{"formula": "BaZn2Al3", "sg": "P6/mmm", "xc": "r²SCAN", "elastic constant C11 [GPa]": 105, "elastic constant C12 [GPa]": 26.5, "elastic constant C13 [GPa]": 40.4, "elastic constant C33 [GPa]": 120, "elastic constant C44 [GPa]": 42.7}
{"formula": "ZnSnSi2O6", "sg": "C2/c, no. 15", "xc": "r²SCAN", "elastic constant C11 [GPa]": 163, "elastic constant C12 [GPa]": 68.2, "elastic constant C13 [GPa]": 70.5, "elastic constant C22 [GPa]": 72.6, "elastic constant C23 [GPa]": 41.4, "elastic constant C33 [GPa]": 239}
{"formula": "MoMnNi2P4", "sg": "Pmm2, no. 25", "xc": "r²SCAN", "elastic constant C11 [GPa]": 263, "elastic constant C12 [GPa]": 112, "elastic constant C13 [GPa]": 100, "elastic constant C22 [GPa]": 298, "elastic constant C23 [GPa]": 111, "elastic constant C33 [GPa]": 271}
{"formula": "C16H18Cu3N2O18P4", "sg": "P-1", "xc": "r2SCAN+rVV10", "elastic constant C44 [GPa]": 24.9, "elastic constant C55 [GPa]": 20.0, "elastic constant C66 [GPa]": 28.8, "elastic constant C14 [GPa]": -2.4, "elastic constant C15 [GPa]": -7.8, "elastic constant C16 [GPa]": 7.7}
{"formula": "BaCeI4", "sg": "C2/c", "xc": "r2SCAN+U", "elastic constant C44 [GPa]": 12.4, "elastic constant C55 [GPa]": 11.3, "elastic constant C66 [GPa]": 5.3, "elastic constant C15 [GPa]": 3.2, "elastic constant C25 [GPa]": 2.1, "elastic constant C35 [GPa]": -0.2}
{"formula": "Mg12In6Al", "sg": "R-3, no. 148", "xc": "r²SCAN", "elastic constant C15 [GPa]": 1.7}
{"formula": "Ti3V2N4", "sg": "C2/m, no. 12", "xc": "r²SCAN", "elastic constant C44 [GPa]": 153, "elastic constant C55 [GPa]": 120, "elastic constant C66 [GPa]": 215, "elastic constant C15 [GPa]": 15.4, "elastic constant C25 [GPa]": 8.5, "elastic constant C35 [GPa]": 25.4}
{"formula": "Ta2WRh9", "sg": "P4/mmm", "xc": "r²SCAN", "elastic constant C11 [GPa]": 465, "elastic constant C12 [GPa]": 210, "elastic constant C13 [GPa]": 209, "elastic constant C33 [GPa]": 462, "elastic constant C44 [GPa]": 205, "elastic constant C66 [GPa]": 207}
{"formula": "Co5Ni", "sg": "Cm, no. 8", "xc": "r²SCAN", "elastic constant C44 [GPa]": 65.3, "elastic constant C55 [GPa]": 117, "elastic constant C66 [GPa]": 76.9, "elastic constant C15 [GPa]": -21.2, "elastic constant C25 [GPa]": 26.4, "elastic constant C35 [GPa]": -0.3}
{"formula": "Ca5MgNi4", "sg": "C2/m, no. 12", "xc": "r²SCAN", "elastic constant C44 [GPa]": 13.8, "elastic constant C55 [GPa]": 20.4, "elastic constant C66 [GPa]": 17.2, "elastic constant C15 [GPa]": 0.0, "elastic constant C25 [GPa]": 3.0, "elastic constant C35 [GPa]": -2.7}
{"formula": "MnRuRhAl", "sg": "F-43m", "xc": "r²SCAN", "elastic constant C11 [GPa]": 337, "elastic constant C12 [GPa]": 144, "elastic constant C44 [GPa]": 145}
{"formula": "CsFeI4", "sg": "P21/c", "xc": "r2SCAN+U+rVV10", "elastic constant C11 [GPa]": 18.8, "elastic constant C12 [GPa]": 5.5, "elastic constant C13 [GPa]": 6.5, "elastic constant C22 [GPa]": 20.6, "elastic constant C23 [GPa]": 7.1, "elastic constant C33 [GPa]": 19.5}
{"formula": "Hf4RhPd3", "sg": "Pm, no. 6", "xc": "r²SCAN", "elastic constant C46 [GPa]": 0.5}
{"formula": "C9H15NO2", "sg": "P1, no. 1", "xc": "r2SCAN+rVV10", "elastic constant C44 [GPa]": 3.9, "elastic constant C55 [GPa]": 6.1, "elastic constant C66 [GPa]": 2.8, "elastic constant C14 [GPa]": -0.5, "elastic constant C15 [GPa]": 5.1, "elastic constant C16 [GPa]": -2.1}
{"formula": "Ag2SiTe3", "sg": "Cc, no. 9", "xc": "r2SCAN+rVV10", "elastic constant C11 [GPa]": 57.2, "elastic constant C12 [GPa]": 28.7, "elastic constant C13 [GPa]": 25.4, "elastic constant C22 [GPa]": 75.4, "elastic constant C23 [GPa]": 31.1, "elastic constant C33 [GPa]": 66.6}
{"formula": "C16H12CdN6O4", "sg": "C2/c, no. 15", "xc": "r2SCAN+rVV10", "elastic constant C44 [GPa]": 6.4, "elastic constant C55 [GPa]": 23.1, "elastic constant C66 [GPa]": 4.8, "elastic constant C15 [GPa]": 11.9, "elastic constant C25 [GPa]": -3.6, "elastic constant C35 [GPa]": 22.9}
{"formula": "In4(P2S6)3", "sg": "P2_1/c, no. 14", "xc": "r2SCAN+rVV10", "elastic constant C46 [GPa]": -8.5}
{"formula": "LaMgFeSnO6", "sg": "Pc, no. 7", "xc": "r2SCAN+U", "elastic constant C46 [GPa]": 1.6}
{"formula": "CsRbCu2S2", "sg": "P21/m", "xc": "r2SCAN+rVV10", "elastic constant C46 [GPa]": -2.1}
{"formula": "CsNa2Cl3·2H2O", "sg": "C2/c, no. 15", "xc": "r²SCAN", "elastic constant C44 [GPa]": 10.4, "elastic constant C55 [GPa]": 13.5, "elastic constant C66 [GPa]": 12.8, "elastic constant C15 [GPa]": 6.5, "elastic constant C25 [GPa]": -0.7, "elastic constant C35 [GPa]": 4.8}
{"formula": "NiPdS4", "sg": "C2/c, no. 15", "xc": "r2SCAN+rVV10", "elastic constant C44 [GPa]": 3.7, "elastic constant C55 [GPa]": 107, "elastic constant C66 [GPa]": 10.9, "elastic constant C15 [GPa]": 22.9, "elastic constant C25 [GPa]": -0.9, "elastic constant C35 [GPa]": 9.9}
{"formula": "Ca2Rh4AlSi3", "sg": "P-4m2", "xc": "r²SCAN", "elastic constant C11 [GPa]": 199, "elastic constant C12 [GPa]": 99.6, "elastic constant C13 [GPa]": 116, "elastic constant C33 [GPa]": 181, "elastic constant C44 [GPa]": 50.7, "elastic constant C66 [GPa]": 71.3}
{"formula": "HfMnCo", "sg": "Imma, no. 74", "xc": "r²SCAN", "elastic constant C44 [GPa]": 97.3, "elastic constant C55 [GPa]": 105, "elastic constant C66 [GPa]": 78.8}
{"formula": "Mg2ScSbO6", "sg": "R3", "xc": "r²SCAN", "elastic constant C15 [GPa]": -6.2}